Crystal	Space group	System	Functional	Result	experiment
S2 Se1 Sn3	Pnma	temperature: 300	r2SCAN+rVV10	c-axis lattice thermal conductivity at 300 K from the Boltzmann transport equation with r2SCAN 1.32 W/(m·K)	-
Tl2Ca2O5	Cmc21	temperature: 300	DFT-HSE06	largest eigenvalue of the κ$_l$ tensor at 300 K (HSE06 + BTE) 3.96 W/(m·K); direction-averaged LTC in the isotopically pure limit at 300 K (phonon BTE at the HSE06 level) 2.74 W/(m·K); Γ$_{4ph}$/Γ$_{total}$ of heat-carrying modes (300 K, BTE, HSE06) 8.6 %; Λ$_{50}$ at 300 K (phonon BTE, HSE06) 13.2 nm; lattice contribution to the a-axis thermal conductivity at 300 K (HSE06 + BTE) 3.96 W/(m·K); bb component of the lattice thermal conductivity tensor at 300 K (BTE with HSE06 force constants) 2.22 W/(m·K)	-
O6 Rb2 Te1 W1(110) surface	P-43m	-	DFT-r2SCAN	surface energy σ 0.56 J m⁻²	-
Al1 Br1 Se1	P6$_3$mc	-	r2SCAN+rVV10	ρ 3.79 g/cm3; decomposition energy ΔE$_d$ (compound minus competing phases) -13 meV per atom; crystal binding energy relative to isolated atoms 3.76 eV atom⁻¹	Al1 Br1 Se1 (monoclinic, P21/m): density 2.98 g/cm³
orthorhombic Sb2Se3	Pnma	-	r2SCAN+rVV10	effective hole mass m$_h$* along the direction of largest mass 2.93 m₀; vertical energy spacing from the valence band edge to the next band below 0.23 eV; closest approach in energy of the top valence band to the next lower band around the VBM 0.00 eV; energy separation between the VBM and the opposite-spin valence band edge 0.00 eV	-
Ba4 Bi2 Te1	I-42d	-	r2SCAN+rVV10	average volume per atom 41.9 Å^3/atom	-
Mg1 O4 Pt1 Zn1	Imma	temperature: 300	Boltzmann equation in PET-MAD, on a structure that the potential relaxed and DFT didn't	proportion of lattice thermal conductivity due to interband phonon tunnelling at 300 K (Boltzmann transport, machine-learned interatomic potential) 1.03 %; fractional four-phonon scattering rate Γ$_4$/Γ$_{tot}$ of heat-carrying phonons at 300 K from the Boltzmann transport equation (BTE) using an ML interatomic potential 7.4 %; MFP below which phonons contribute 50% of κ$_{lat}$ at 300 K (ML potential, BTE) 139.5 nm; a-axis lattice thermal conductivity at 300 K (BTE, machine-learned potential) 20.98 W/(m·K); phononic thermal conductivity κ$_{ph}$ parallel to the crystallographic b axis at 300 K from the BTE with a machine learning potential (MLP) 37.11 W/(m·K); c-axis lattice thermal conductivity at 300 K from the Boltzmann transport equation with a machine-learned potential 23.94 W/(m·K)	-
La4 O12 Ti3	R-3	-	DFT-PBEsol	ε$_∞$ 6.10; frequency of the lowest-lying optic mode at the zone centre 83 cm⁻¹; highest Γ-point phonon frequency including LO–TO splitting 747 cm⁻¹; mean polar phonon frequency 133 cm⁻¹	-
Ga2 P1 Se1	P6$_3$mc	-	a fit to the RPA's screening (on r2SCAN's bands)	inverse screening length μ 1.21 Å⁻¹	-
C3 Re2 U2	C2/m	-	DFT-r2SCAN	magnetization M 0.00 Bohr magnetons per atom	-
wurtzite GaSb	P63mc	gap: G0W0, wavelength: 365, period: 100, width: 30, height: 150	Meep, on r2SCAN with the gap of G0W0@r2SCAN	wire-grid extinction ratio (ER) at λ = 365 nm 51.9 dB; wire-grid polarizer transmittance at 365 nm 54 %	-
Na2SnS3	C2/m	-	r2SCAN+rVV10	ρ 3.46 g/cm3; decomposition energy ΔE$_d$ (compound minus competing phases) -56 meV per atom; crystal binding energy relative to isolated atoms 3.55 eV atom⁻¹	Na2SnS3 (α (low-temperature), monoclinic, C2/c): density 3.39 g/cm³ (experimental density)
Cd1 P2 Sn1	P-4m2	temperature: 300	Boltzmann equation in PET-MAD, on a structure that the potential relaxed and DFT didn't	proportion of lattice thermal conductivity due to interband phonon tunnelling at 300 K (Boltzmann transport, machine-learned interatomic potential) 0.12 %; fractional four-phonon scattering rate Γ$_4$/Γ$_{tot}$ of heat-carrying phonons at 300 K from the Boltzmann transport equation (BTE) using an ML interatomic potential 18.8 %; MFP below which phonons contribute 50% of κ$_{lat}$ at 300 K (ML potential, BTE) 210.9 nm; a-axis lattice thermal conductivity at 300 K (BTE, machine-learned potential) 21.46 W/(m·K); phononic thermal conductivity κ$_{ph}$ parallel to the crystallographic b axis at 300 K from the BTE with a machine learning potential (MLP) 21.46 W/(m·K); c-axis lattice thermal conductivity at 300 K from the Boltzmann transport equation with a machine-learned potential 20.04 W/(m·K)	Cd1 P2 Sn1 (chalcopyrite, I-42d): thermal conductivity 14 W/(m K) (300 K)
fluorite-type CoSi$_2$	-	-	DFT-r2SCAN	attenuation length at a wavelength of 30.4 nm from time-dependent DFT 45.0 nm; attenuation length at a wavelength of 58.4 nm from time-dependent DFT 14.7 nm; R(30.4 nm) from TDDFT 0.47 %; R(58.4 nm) from TDDFT 20.4 %	-
Co2Al4O9	P-3c1	-	evGW0	computed bandgap energy 4.03 eV	-
Cu2 Li1 O3	C2/m	-	DFT-r2SCAN	magnetization M 0.00 Bohr magnetons per atom	-